At the r2SCAN level, the (001) surface of TiPd5Si (P4/mmm) shows a work function of 5.15 eV.